DFT results

formula, system, functional, remark, result
the reaction Ru(EtCp)(dmpd)* → Ru(CH3C(CH)CHC(CH2)CH3)(EtCp)* + H* on Ru(0001) precovered with 0.6 dmpd per nm², "1.59 nm² cell, dmpd: 2,4-dimethylpentadienyl", harmonic transition-state theory on rev-vdW-DF2, "this method missed its lab check on clean surfaces' barriers; may be too fast, as any rise to the separated fragments isn't counted", log10 of the forward rate constant in s⁻¹ (200 °C) 8.4; log10 of the forward rate constant in s⁻¹ (300 °C) 8.9; log10 of the forward rate constant in s⁻¹ (400 °C) 9.2
reaction Mo(C6H6)(CO)3* + O* → Mo(CO)3* + cyclo[CH(O)CHCHCHCHCH]* on Mo(110), -, harmonic transition-state theory on r2SCAN+rVV10//rev-vdW-DF2, "the same calculation in rev-vdW-DF2 missed its lab check on barriers; only an estimate, as no saddle converged", "log10 of the forward rate constant in s⁻¹ (200 °C, per site at unit coverages) -23.5; log10 of the forward rate constant in s⁻¹ (300 °C, per site at unit coverages) -17.1; log10 of the forward rate constant in s⁻¹ (400 °C, per site at unit coverages) -12.6; log10 of the backward rate constant in s⁻¹ (300 °C, per site at unit coverages) -8.7"